Computed values

compound	space group	theory	formation energy [eV per atom]
CsHP2MoO9	P2_1/c, monoclinic	r²SCAN	-2.20
Ca2HfS4	Pbam, orthorhombic	GGA-PBEsol	-1.93